the reaction Ti(N(CH3)2)4(g) + 2 SiHCl3(g) → TiSi2(s) + 4 CH3NCH2(g) + 6 HCl(g) was studied in rev-vdW-DF2 (remark: this method missed its lab check, putting depositions too far uphill), where its electronic contribution to the reaction energy equals 9.38 eV, its Gibbs free energy change at 200 °C for gaseous reactants and products each at 1 bar equals 4.00 eV, its Gibbs free energy change at 300 °C for gaseous reactants and products each at 1 bar equals 3.02 eV and its Gibbs free energy change at 400 °C for gaseous reactants and products each at 1 bar equals 2.04 eV.
Within HSE06 + transition-state theory with a kT/h prefactor, a regular Zn-O bond near the interface of amorphous SiO2 on amorphous InGaZnO4 (0.6 Å into the amorphous SiO2 from interface 1, total charge 0, reaction: Zn-O + HF → Zn-F + H-O) (remark: one path at one site in one model; an end point may not be fully relaxed; not checked against measurements) is found to have a decadic logarithm of the forward rate constant in 1/s, corrected for zero-point energy, at 125 °C of -3.3 and a decadic logarithm of the forward rate constant in 1/s, corrected for zero-point energy, at 400 °C of 3.5.